Calculated properties

1. oxygen vacancy with added chlorine near the interface between Al₂O₃ and (001) silicon, 0.2 Å into amorphous Al₂O₃ from interface 1, the upper Si(001) face against Al₂O₃: HISS (remark: one site in one model; shallow levels aren't counted) single stable charge state over the full range of EF in the Si gap 1 e
2. (Si2O)≡Si• + Br near the interface of HfO₂/SiO₂ on Si(001), bottom interface Si(001)/SiO₂, no. 4, 0.5 Å on the Si side: HSE (remark: one site in one model; shallow levels aren't counted; a lower structure may be missing; its depth differs with its charge) single stable charge state over the full range of EF in the Si gap 0.00 e